Calculated properties

Compound; Symmetry; Method; Remark; Energy of mixing from TaV2 and TaNb2 in the Fd-3m structure [meV/atom]
NbTa2V3; No. 166; LDA; doubtful: it includes the strain energy of another functional's geometry; 19.11